Calculated properties

crystal	space group	case	functional	remark	result	experiment
marcasite-type OsP2	Pnnm	-	r2SCAN meta-GGA	-	calculated smallest direct gap 1.208 eV	-
Mn₂AlTaO₆	Fm3̄m	lattice parameters set to Mg₂AlTaO₆ values	DFT (PBEsol)	-	hole mass (harmonic mean over directions) 1.482 m_e; largest spin moment on one atom 4.538 μB	-
TiSi2C3	I-4m2	+1% biaxial strain in the (001) plane	DFT (PBE)	-	strain normal to the (001) plane -0.823 %	-
W3NbS4Te4	Pm	-	r²SCAN+rVV10	-	density of states within about 0.4 eV of the Fermi level 0.326 states/eV per atom	-
Cd₂TiSnO₆	R3	-	DFT (PBEsol)	-	volume 12 Å³ per atom	-
YSiGeNbS₈	I4̄m2	-	r2SCAN meta-GGA	-	energy of formation -1.0 eV per atom	-
magnesium monoxide	F4̄3m	lattice parameters set to ZnO values	WC	-	shear modulus (Hill average) 40.55 GPa; Young's modulus (Hill average) 110.3 GPa; elastic constant C11 150.9 GPa; elastic constant C12 122.2 GPa; elastic constant C44 78.70 GPa	unstrained MgO (Fm-3m): Young's modulus 300 GPa (298 K); unstrained MgO (cubic, Fm-3m): shear modulus 128 GPa (polycrystal, 293 K)
NaIn3	Pm-3m	-	DFT-LDA	doubtful: the k-mesh, or the interpolation on it, may be too coarse	density of states within about 0.2 eV of the Fermi level 0.494 states/eV per atom	-
Sr2ZrSnO6	I4/m	-1.6% uniaxial strain along [001]	MACE-MPA-0 (machine-learned potential)	-	volume 14 Å³ per atom	-
CoNi2Cu	P2/m	-2.4% biaxial strain in the (010) plane	DFT (PBEsol)	-	lattice constant a 4.193 Å; lattice constant b 2.489 Å; lattice constant c 4.213 Å; density 9.677 g/cm³; mean distance to the nearest neighbour 2.394 Å; shortest distance from Ni to its first shell of neighbours 2.394 Å	-
MoReS₄	Cm	-	PBE+D3(BJ)	-	energy of formation -0.7 eV per atom	-
TaMoCuAl₅	P4/mmm	-	rSCAN	doubtful: it includes the strain energy of another functional's geometry	energy of formation -0.3 eV per atom	-
Fe₅Co₂	C2/m	-	MACE-MPA-0 (machine-learned potential)	-	shear modulus (Hill average) 97.26 GPa; Young's modulus (Hill average) 252.8 GPa; Poisson's ratio (Hill average) 0.300; longitudinal speed of sound in a polycrystal 6.514 km/s; transverse speed of sound in a polycrystal 3.484 km/s; elastic Debye temperature 509.5 K	-
NiAu2InSn	P3m1	at 1.5 GPa	DFT (PBE)	-	density of states within about 0.2 eV of the Fermi level 0.415 states/eV per atom	-
cubic tripotassium antimonide	-	-	PBE+D3	without LO-TO splitting	top optical phonon 111 cm⁻¹	-
LaMg2Al3	P6/mmm	-	MACE-MPA-0 (machine-learned potential)	-	volume 22 Å³ per atom	-